r2SCAN+rVV10 predicts that Ta(NMe2)5 adsorbed on a free monolayer of MoS2, with one top S in 16 missing (coverage 0.72 per nm², intact) (remark: the gap nearly closes, so it's sensitive to the cell and method) has a smallest interatomic distance between non-bonded adsorbate H and surface S atoms of 2.78 Å.